| Compound | Space group | Method | Enthalpy of formation [eV per atom] |
|---|---|---|---|
| V8InC4 | C2/m | r2SCAN | -0.5 |
| Ni1 O6 Sr2 Te1 | No. 87 | r2SCAN+U | -2.2 |
| Mn1 Se7 Y4 | No. 8 | r2SCAN | -1.9 |
| Al2(CN2)3 | R-3c | r2SCAN+rVV10 | -0.6 |